Computed values

1. YSc3Ni4 (R-3m), (10-10) surface, 5.1 Å film: r2SCAN+rVV10 density of states within about 0.2 eV of the Fermi level 0.799 states/eV per atom
2. Rh2Pd (I4/mmm): r²SCAN density of states within about 0.2 eV of the Fermi level 1.726 states/eV per atom, mean Fermi velocity 3.407 10⁵ m/s
3. SrPd2In (R-3m): mBEEF density of states within about 0.2 eV of the Fermi level 0.483 states/eV per atom
4. AlZnLa(010) slab (Pnma, No. 62), thickness t = 9.3 Å: HISS density of states within about 0.2 eV of the Fermi level 0.416 states/eV per atom
5. CuFrAs (C2/m, No. 12): GGA-PBEsol density of states within about 0.2 eV of the Fermi level 0.691 states/eV per atom
6. Sc3SiN(100) slab (P4/mbm, No. 127), thickness t = 9.1 Å: BEEF-vdW density of states within about 0.2 eV of the Fermi level 0.979 states/eV per atom
7. Sc2CuGe2 (C2/m), (010) surface, 8.1 Å film: rev-vdW-DF2 density of states within about 0.2 eV of the Fermi level 0.790 states/eV per atom
8. Sc3PTe(010) slab (P2_1/m, No. 11), thickness t = 3.9 Å: r2SCAN+SOC density of states within about 0.2 eV of the Fermi level 0.897 states/eV per atom